Y3IrCu2Al3 in P-62m, #189 by GGA-PBEsol -> E_form -0.6 eV per atom
W2B2C in Imm2 by N12 -> E_form 0.1 eV per atom
CrRu3Al2 in Cmmm, #65 by r²SCAN -> E_form -0.5 eV per atom
Cs2SrSn2Se4 in C2/m, #12 by r²SCAN -> E_form -1.3 eV per atom